Formula & Symmetry & Case & Functional & Remark & Result \\
\hline
holes self-trapped as a peroxide in the +2 charge state in amorphous gallium zinc oxide (Ga:Zn atomic ratio 1:2) & - & on atoms within a few Å of an O site at the top of the valence band, originally bonded to Ga at 1.82 Å, Zn at 1.90 Å, Zn at 1.92 Å & HISS & a learned potential made the glass; not checked against measurements, and a related check on crystals missed; one site in one model & (2+/0) thermodynamic transition level below the conduction band edge 2.39 eV; (2+/0) thermodynamic transition level above the valence band edge 1.30 eV \\
substitutional defect C_Se in an unsupported 1T-HfSe$_2$ sheet one monolayer thick & - & - & rev-vdW-DF2 & a shallow level, mostly set by the cell's size; depends on the cell's size; one charge is never the lowest in HSE06 (negative U); such values missed their lab check & (-/2-) thermodynamic transition level above the valence band edge 0.49 eV; (-/2-) thermodynamic transition level below the conduction band edge 0.08 eV; (-1/-2) charge transition level relative to the vacuum level -5.21 eV \\
SiH$_3$Cl on an a-HfO$_2$ surface with an OH density of 6.7 nm⁻² & - & coverage 0.84 per nm², reacted: split into SiH3 (on O) and Cl (on Hf), 1 Si-Cl bond opened & RPBE-D3//r²SCAN+rVV10 & not checked against measurements; one small patch, and a learned potential made the glass; other products may be lower & E$_{ads}$ for reactive adsorption from the gas phase (negative if exothermic) -1.25 eV \\
bare RuAl(110) & - & N atom (bonded to 3 C, and to Ru of the surface) of intact adsorbed NMe3, coverage 1.00 per nm² & RPBE ΔSCF on r²SCAN+rVV10 geometries & not checked against measurements & core-level N 1s binding-energy shift (relative to N bonded to 3 C in gaseous NMe3, after adding the adsorbate-free surface's work function) 0.03 eV \\
bare Rh(111) & - & surface Rh atom (bonded to 9 Rh, and to O of the adsorbate; 0.1 Å above the adsorbate-free surface's top heavy atom; one of 2 alike) beside intact adsorbed hexafluoroacetylacetone (enol), coverage 1.01 per nm² & PBEsol ΔSCF on r²SCAN+rVV10 geometries & its lab check passed, but had no case like this & binding energy E$_b$ of the rhodium 3d5/2 level with respect to the Fermi energy after calibration to one experimental line 306.84 eV; Rh 3d5/2 core-level shift with respect to the substrate line -0.38 eV \\
hydroxylated (101) face of α-cristobalite (SiO$_2$) bearing 4.9 Q³ silanols per nm² & - & etch step (*O)3Si(NH2) + H2O(g) → (*O)2Si(NH2)(OH) + *OH (H2O breaking the Si-O back bond), 1.63 nm² cell & HSE06-D3(BJ)//r²SCAN+rVV10 with a ωB97M-V cluster correction & r2SCAN+rVV10 missed its lab check on barriers & activation energy from the adsorbed state 1.61 eV; ΔE$_{TS}$ vs. isolated reactants 1.08 eV; reverse barrier 0.53 eV \\
gas-phase dissociative ionization e⁻ + BMe3(AsH3) → BMe2(AsH3)⁺ + CH3 + 2 e⁻ & - & - & B2GP-PLYP-D3(BJ)//ωB97X-D3(BJ) & not checked against measurements & thermodynamic threshold (T = 0 K) 9.20 eV \\
tetragonal (P42/nmc) Hf0.5Zr0.5O2 with Al on 6.25% of the cation sites and compensating vacancies on 1.56% of the O sites & - & clamped to the polar phase's (111) plane at +2% biaxial strain, in its own lowest orientation, one quasi-random Hf15Zr15Al2O63 cell & r²SCAN+rVV10 & this method missed its lab check; the tetragonal cell is distorted, and is tetragonal only on average & ΔE relative to the polar Pca2_1 film 5.1 meV per formula unit \\
a-InGaZnO$_4$ (cooling rate 3 K/ps) & - & O atom (bonded to 2 In and 1 Ga at 1.84 to 2.16 Å), defect-free, quenched sample 2 & r2SCAN & such values missed their lab check; a learned potential made the glass & ¹⁷O quadrupolar coupling constant C_Q 4.81 MHz; η (EFG) 0.43 \\
H$_2$O loss from the weakly bound gas-phase complex TiF$_4$(OH$_2$)⁻ to give TiF$_4$⁻ & - & - & ωB97M-V//ωB97X-D3(BJ) & not checked against measurements & D(0 K) 0.48 eV \\
Si & Fd-3m & cleavage through a sheet of Ti on Si sites in the (111) plane, 1.95 Ti per nm² or 1 per 4 primitive cells of the plane, neutral cell, cut between atomic planes 2.36 Å apart & r2SCAN & not checked against measurements; may depend on the slab's thickness; less certain, as the guest may lift the face's reconstruction & segregation energy per Ti atom from the bulk to the relaxed fracture surface (negative for an embrittler) -1.70 eV; change in relaxed work of separation ΔW$_{sep}$/W$_{sep}$,0 relative to the pure crystal -17.5 %; relaxed work of separation W$_{sep}$ (both surfaces combined) 2.50 J/m² \\
a free-standing (100) film of 6 cation layers cut from polar orthorhombic (Pca21) Hf0.5Zr0.5O2 & - & polar axis c, Hf and Zr in alternate planes, at +3% biaxial strain, bare & HSE06 on r²SCAN+rVV10 geometries & this method missed its lab check; it may have no barrier to the lower form; only metastable; the k-mesh can miss a band edge & ionization energy from the bulk VBM at the positive polar surface 8.92 eV; ionization energy (IE) from the bulk VBM at the face with negative polarization charge 8.40 eV \\
the aqueous cleavage of the Si-O bond of Si(OH)3-OCH3 (a cluster model of deposited SiO2) by acid hydrolysis with H3O⁺ & - & 3 further explicit waters, etchant at 1 mol/L, associative path & PBE0-D3(BJ)/SMD//B3LYP-D4 & this method missed its lab check; the change with temperature is unreliable; probably too high, as the hydronium must stay beside the bond & common logarithm of the transition-state theory (TST) rate per bond per second in 1 molar etchant at 80 °C 1.2; common logarithm of the transition-state theory (TST) rate per bond per second in 1 molar etchant at 160 °C 1.4 \\
aqueous conversion of [ZnCl3(H2O)]⁻ (tetrahedral, singlet) to [ZnCl3]⁻ (trigonal planar, singlet) & - & balanced by liquid water & r²SCAN-D4/SMD//B3LYP-D4 with no outer waters & not checked against measurements & standard free energy change ΔG° at 25 °C 20.5 kJ mol⁻¹ \\
3C polytype of SiC (F-43m) with indium substituting for 6.25% of the silicon at a dopant density of 3.0×10²¹ cm⁻³ & - & periodic array of neutral dopants, at the undoped r2SCAN lattice, no spin-orbit coupling & HSE06 on r²SCAN geometries & not checked against measurements; its carriers are neither clearly free nor bound & dopant-induced CB edge shift (host-core reference) 0.212 eV; band-unfolding weight of the CBM state 93 %; atom-projected weight of In at the conduction band edge E$_C$ 6.3 % \\
clean cobalt (0001) surface & - & ordered monolayer of the sulfonic acid C18H38O3S (R-SO3H → RSO3* + ½ H2, R = octadecyl), 4.76 molecules per nm², 1 per cell & optB88-vdW on rev-vdW-DF2 geometries & not checked against measurements & ΔE$_{rxn}$ per molecule (vs uncoated surface + gas, negative if favourable) -3.48 eV \\
pristine Ru(0001) & - & reaction HfCp(NMe2)3 → Hf(C5H5)(NMe2)2* + NMe2* (HfCp(NMe2)3 = (cyclopentadienyl)tris(dimethylamido)hafnium) at a full inhibitor layer of acetylacetone (enol) (bound by Hacac → C5H7O2* + ½ H2; 2.5 per nm²), less one molecule per cell,, 1.57 nm² cell, gas at 10 Pa & transition-state theory on optB88-vdW//r²SCAN+rVV10 & not checked against measurements; from a constrained structure, not a true saddle; the product can fall back, so it assumes a further step that takes 1 s; with estimated vibrations & log10(r$_{net}$ / s⁻¹) per site at 150 °C, competing reactions neglected -20.1; log10(r$_{net}$ / s⁻¹) per site at 250 °C, competing reactions neglected -20.2; log10(r$_{net}$ / s⁻¹) per site at 350 °C, competing reactions neglected -20.2 \\
single Pt atom adsorbed on Al(111) & - & - & RPBE & the same calculation in r2SCAN+rVV10 missed its lab check on barriers & hopping barrier along the easiest diffusion direction 0.102 eV; exchange diffusion barrier with a surface atom 0.462 eV \\
cubic yttrium sesquioxide & Ia-3, #206 & Ba-on-Y substitution, on the 8a site with 6 O neighbours at a mean 2.28 Å, in the growth that favours it most, with chemical potentials relative to the elements of -4.62 eV for Ba and -8.04 eV for Y & r²SCAN with HSE06 band edges & not converged with the cell's size; not checked against measurements & defect formation energy at the valence band maximum (q = -1) 3.50 eV; formation energy with the Fermi level at midgap 0.67 eV \\
LuCu5 & F-43m & r2SCAN structure & HSE06 + Boltzmann transport with a constant mean free path & not checked against measurements & [ρ(B) − ρ(0)]/ρ(0) (orbital, B ⊥ J, mean of three axes, Bλ = 100 T nm) 3.5 %; [ρ(B) − ρ(0)]/ρ(0) (orbital, B ⊥ J, mean of three axes, Bλ = 1000 T nm) 64 %; longitudinal orbital MR (three-axis average, field × mean free path = 100 T nm) 1.6 %; longitudinal orbital MR (three-axis average, field × mean free path = 1000 T nm) 29 % \\
the gas-phase dissociative ionization e⁻ + Mo(NtBu)(NH2) → Mo(NtBu)⁺ + NH2 + 2 e⁻ & - & - & PBE0-D3(BJ)//ωB97X-D3(BJ) & not checked against measurements & thermodynamic threshold (T = 0 K) 9.85 eV \\
gas-phase ion-pair formation e⁻ + MoO2(NEtMe) → MoO2⁻ + NEtMe⁺ (rearranged) + e⁻ & - & - & PBE0-D3(BJ)//ωB97X-D3(BJ) & not checked against measurements & thermodynamic threshold (T = 0 K) 7.02 eV \\
pseudomorphic Ir/Ta(110) & - & - & PBEsol & the same calculation in r2SCAN+rVV10 missed its lab check on wetting & ΔE per atom for adding monolayer 1 from unstrained bulk metal (< 0 for wetting) -0.44 eV; layer 2 addition energy per atom, relative to the equilibrium bulk metal 0.80 eV; layer 3 addition energy per atom, relative to the equilibrium bulk metal 0.35 eV; change in surface energy on adding the first monolayer, relative to the bulk metal -0.92 J/m²; adsorption energy per atom of the first monolayer, free-atom reference (positive = exothermic) 8.81 eV; energy of the substrate-capped first monolayer relative to the uncapped overlayer, per film atom 0.02 eV \\
Zn_i in amorphous MgAl$_2$O$_4$ & - & Fermi level at mid-gap & PBEsol on r²SCAN geometries & not checked against measurements; a learned potential made the glass & equilibrium charge state 2 e \\